DFT results

Task: estimate the PET-OMAD-S (machine-learned potential) result for Cs2PtTeO6 [P-3m1, No. 164] (remark: without LO-TO splitting).
Answer: highest-frequency Γ mode without LO–TO splitting 683 cm^-1

Task: estimate the DFT (PBEsol) result for In4GeP2Te [I-42m, No. 121] (remark: without LO-TO splitting).
Answer: highest-frequency Γ mode without LO–TO splitting 295 cm^-1